[HSE06 hybrid DFT] monoclinic zirconium dioxide (space group P21/c, #14), fluorine-chlorine pair (F_O–Cl_O), charge -1, spin 1/2, on the O site with 3 Zr at a mean 2.09 Å and the O site with 3 Zr at a mean 2.09 Å, about C1 symmetry, nucleus: Zr with 7 O at 2.06 to 2.29 Å, 3.26 Å from the atom with the most spin (remark: not checked against measurements; this charge is never the stable one): quadrupole coupling eQVzz/h of ⁹¹Zr = -20.8 MHz, field-gradient asymmetry η = 0.23